formula	symmetry	case	functional	result	measured
Ta2VC3	I4/mmm	-	DFT-r2SCAN	unit-cell parameter a 3.098 Å; c-axis length 13.22 Å	-
C15 CaPd₂	-	-	DFT-PBEsol	unit-cell parameter a 7.608 Å	a = 7.665 Å (C15 Cu2Mg type)
Na₃AsS₄	I4̄3m, cubic	substitutional Si on the As site, 1 in 4	DFT-PBEsol	unit-cell parameter a 6.964 Å; average bond length at the dopant site (4 nearest neighbors) 2.139 Å; atomic volume change ΔΩ/Ω0 -1.268 %	-
Ag₂Ta₈O₂₁	C2/m, monoclinic	-	DFT-r2SCAN	unit-cell parameter a 10.71 Å; unit-cell parameter b 6.478 Å; c-axis length 10.29 Å	-
ordered Sc₀.₈Al₀.₂N	I4/m, tetragonal	-	DFT-PBEsol	unit-cell parameter a 6.938 Å; c-axis length 4.422 Å; density 4.319 g/cm^3; average distance from each atom to its closest neighbor 2.154 Å; shortest nearest-neighbor distance 2.128 Å	-
Mg₃SSe₂	I4̄m2, tetragonal	substitutional Sb on the Se site, 25% Sb	DFT-r2SCAN	unit-cell parameter a 4.090 Å; c-axis length 18.71 Å; average bond length at the dopant site (4 nearest neighbors) 2.759 Å; atomic volume change ΔΩ/Ω0 4.705 %	-
Na2Se3	Cmc21	-	DFT-PBEsol	unit-cell parameter a 7.296 Å; unit-cell parameter b 9.474 Å; c-axis length 6.845 Å; density 3.972 g/cm^3; average distance from each atom to its closest neighbor 2.681 Å; shortest nearest-neighbor distance 2.452 Å	-
rhombohedral Sb	R-3m	Ga substituting for Sb, 1 in 32	DFT-PBE	unit-cell parameter a 4.338 Å; c-axis length 11.58 Å; average bond length at the dopant site (3 nearest neighbors) 2.796 Å; atomic volume change ΔΩ/Ω0 -1.525 %	-
Cd₃CoS₄	Amm2, orthorhombic	-	DFT-PBE	unit-cell parameter a 4.064 Å; unit-cell parameter b 8.167 Å; c-axis length 11.56 Å	-
1T-PtSe₂	-	substitutional Sn on the Pt site, under +2.4% of biaxial strain in the (0001) plane, 1 in 9	PBE+D3(BJ)	unit-cell parameter a 3.862 Å; c-axis length 4.799 Å; average bond length at the dopant site (6 nearest neighbors) 2.702 Å; atomic volume change ΔΩ/Ω0 2.646 %	-
HfWTi₂O₈	Pmm2, orthorhombic	substitutional vanadium on the Ti site (site 1 of 2), 1 in 4	DFT-PBEsol	unit-cell parameter a 3.923 Å; unit-cell parameter b 6.192 Å; c-axis length 8.907 Å; average bond length at the dopant site (5 nearest neighbors) 1.926 Å; atomic volume change ΔΩ/Ω0 4.405 %	-
RbNaTiF₆	F4̄3m, cubic	-	DFT-PBE	unit-cell parameter a 8.505 Å; density 2.918 g/cm^3; average distance from each atom to its closest neighbor 2.068 Å; shortest nearest-neighbor distance 1.891 Å	-